Task: estimate the r2SCAN+rVV10 result for a freestanding ZrO2 membrane with (-101) faces and 8 cation layers, derived from the monoclinic P21/c polymorph (NH3 adsorbed on both faces, 3 per 35 Å² on each) (remark: not checked against measurements).
Answer: mean bond length of NH2 bound to 2 cations (at the surface) 2.33 Å, mean Bader charge of NH2 bound to 2 cations (at the surface) -0.64 e, mean bond length of NH3 bound to 1 cation (at the surface) 2.46 Å, mean Bader charge of NH3 bound to 1 cation (at the surface) 0.04 e, mean bond length of O bound to 3 cations (at the surface) 2.11 Å and mean Bader charge of O bound to 3 cations (at the surface) -1.32 e

Q: What does RPBE on rescaled rev-vdW-DF2 geometries give for Ta substituting for one Si atom at a depth of 4.5 Å in Mo/Si-terminated tetragonal MoSi2(110) (remark: the same calculation in rev-vdW-DF2 missed its lab check on pure metals)?
A: The substitution energy (Ta taken from solid Ta, Si returned to solid Si) is 2.14 eV.

Task: estimate the DFT (r2SCAN) result for substitutional C on the Si site near the SiO2/4H-SiC(11-20) interface (2.0 Å deep in the a-SiO2 layer measured from interface 2, bonded to 1 C and 3 O) (remark: one site in one model; shallow levels aren't counted).
Answer: stable charge with the Fermi level at the VBM of 4H-SiC 1 e and stable charge with the Fermi level at the CBM of 4H-SiC 0.00 e

Task: estimate the DFT-PBEsol result for rocksalt-structured Al0.75Sc0.25N with 2.08% of its cation sites taken by Zn and 2.08% by Zr (stress-free, Al34Sc12ZrZnN48 SQS supercell, one configuration) (remark: not checked against measurements).
Answer: lattice constant a 4.192 Å

Q: What does harmonic transition-state theory on optB88-vdW//rev-vdW-DF2 give for the reaction Ru(C6H6)(chd)* → Ru(chd)* + C6H6* on Ru(10-15) precovered with 11.8 H per nm² (1.69 nm² cell, chd: 1,3-cyclohexadiene) (remark: the same calculation in rev-vdW-DF2 missed its lab check on clean surfaces' barriers; an adsorbate's ring lies on the surface, and has nearly left its metal; may be too fast, as any rise to the separated fragments isn't counted)?
A: The log10 of the forward rate constant in s⁻¹ (200 °C) is 9.9, the log10 of the forward rate constant in s⁻¹ (300 °C) is 10.5 and the log10 of the forward rate constant in s⁻¹ (400 °C) is 11.0.

Q: What does rev-vdW-DF2//r2SCAN+rVV10 give for SiH2Cl2 on amorphous Ta2O5 with 4.7 OH/nm² (non-dissociative adsorption, θ = 0.79 nm⁻²) (remark: not checked against measurements; one small patch, and a learned potential made the glass; the surface is metastable, as it has a lower form; at best metastable, as a reacted form is lower in r2SCAN+rVV10)?
A: The adsorption energy (negative if bound) is -0.80 eV.

Task: estimate the DD-PBE0 on HSE06 geometries result for Ga on Al's site next to Zr on Al's site in wurtzite AlN (P63mc) (charge 0, spin 1/2, about Cs symmetry).
Answer: net spin on all the Al atoms 0.16 electrons, net spin on all the Ga atoms 0.01 electrons, net spin on all the N atoms 0.23 electrons and net spin on all the Zr atoms 0.60 electrons

Task: estimate the ωB97M-V/SMD//B3LYP-D4 result for Sn-O bond breaking by H3PO4(aq) in SnO2 modeled as a Sn(OH)3-OSn(OH)3 cluster (microsolvated by 4 extra waters, 1 mol/L etchant, metal binds the entering ligand first) (remark: this method missed its lab check; the change with temperature is unreliable; rough, as its top isn't a saddle; the metal has fewer neighbors than in many solids, so may react far more easily than its film; the metal may hold too few waters; ωB97M-V's barriers on metals are below measured ones; forms with a further bridge, which can be much lower, were left out).
Answer: Gibbs energy barrier at 80 °C (largest rise from the reactants or any minimum reached first) 44.2 kJ/mol, log10 of the Eyring rate per bond in s⁻¹ (80 °C, 1 mol/L of etchant) 6.3, Gibbs energy barrier at 160 °C (largest rise from the reactants or any minimum reached first) 44.0 kJ/mol and log10 of the Eyring rate per bond in s⁻¹ (160 °C, 1 mol/L of etchant) 7.6